cubic SiSn (Pm-3m, #221); optB88-vdW (remark: doubtful: it includes the strain energy of another functional's geometry); total energy with respect to the P2/c structure 208.4 meV per atom
M-YTaO4; DFT (LDA) (remark: doubtful: it includes the strain energy of another functional's geometry); total energy with respect to the P2/c structure 2.31 meV per atom
cubic PbSn (Pm-3m, #221); LDA (VWN) (remark: doubtful: it includes the strain energy of another functional's geometry); total energy with respect to the P2/c structure -13.38 meV per atom
monoclinic AlTaO4 (Pc, #7); MS2 (remark: doubtful: it includes the strain energy of another functional's geometry); total energy with respect to the P2/c structure 23.91 meV per atom
rhombohedral CoFe (R-3m, #166); PET-OMat-S (machine-learned potential); total energy with respect to the P2/c structure 56.90 meV per atom
monoclinic YNbO4 (P2/c, #13), Pc before optimization; DFT (LDA) (remark: doubtful: it includes the strain energy of another functional's geometry); total energy with respect to the P2/c structure 0.01 meV per atom
hexagonal SnGe (P6_3/mmc, #194); DFT-PBE (remark: doubtful); total energy with respect to the P2/c structure 38.02 meV per atom
monoclinic ZnWO4 (C2/c, #15); DFT-r2SCAN (remark: doubtful: it includes the strain energy of another functional's geometry); total energy with respect to the P2/c structure 58.83 meV per atom